Computed values

transition-state theory on rev-vdW-DF2//r2SCAN+rVV10 predicts that RuO4 adsorbed on a full inhibitor layer of ethanol (bound by EtOH → C2H5O* + ½ H2; 6.7 per nm²) on clean TiN (100) facet (1.78 nm² supercell) (remark: not checked against measurements; its electronic state is in doubt; the adsorbed precursor is ionized, so this holds only at about one per cell; with estimated vibrations) has an Arrhenius desorption activation energy of the intact molecule at 250 °C of 0.81 eV, a common logarithm of k_des in s⁻¹ for the molecularly adsorbed species leaving intact at 150 °C of 5.7, a common logarithm of k_des in s⁻¹ for the molecularly adsorbed species leaving intact at 250 °C of 7.6 and a common logarithm of k_des in s⁻¹ for the molecularly adsorbed species leaving intact at 350 °C of 8.8.
transition-state theory on optB88-vdW//r2SCAN+rVV10 predicts that diethyl sulfide adsorbed on model SiOCH: methylated a-SiO2, 2.8 Si-CH3 nm⁻², 1.4 OH nm⁻² (1.45 nm² supercell) (remark: not checked against measurements; one patch of a glass that a learned potential made; the slab may have a lower form) has an Arrhenius desorption activation energy of the intact molecule at 250 °C of 0.83 eV, a common logarithm of k_des in s⁻¹ for the molecularly adsorbed species leaving intact at 150 °C of 6.6, a common logarithm of k_des in s⁻¹ for the molecularly adsorbed species leaving intact at 250 °C of 8.5, a common logarithm of k_des in s⁻¹ for the molecularly adsorbed species leaving intact at 350 °C of 9.8 and a common logarithm of k_des in s⁻¹ for the molecularly adsorbed species leaving intact at 450 °C of 10.7.